Computed values

crystal	space group	case	method	calculated band gap [eV]	experimental value
tetragonal AgGaGeSe4	I-4	on the lattice of AgGaSiSe4	DFT (LDA)	0.97	unstrained AgGaGeSe4 (tetragonal): band gap 2.27 eV